Compound & System & Functional & Remark & E$_{coads}$ (both molecules before reaction, negative when bound) [eV] \\
\hline
a-SiO$_{2}$ with a surface fluorine concentration of 4.1 at./nm² & etch step (*O)SiF3 + HF(g) + NH3(g) → *OH + NH3(g) + SiF4(g) (HF breaking the last Si-O back bond, with NH3 as the proton's relay; once the site has reacted with 2 HF), four-coordinate Si site, Si-F = 1.56/1.57/1.57 Å and Si-O = 1.60 Å in the initial state, 1.60 Å bond dissociates, 1.45 nm² periodic cell & r2SCAN+rVV10 & not checked against measurements; a proton is already shared or passed in the adsorbed state; one patch of a glass that a learned potential made; one site of one small amorphous model; the surface is metastable, as it has a lower form & -1.50 \\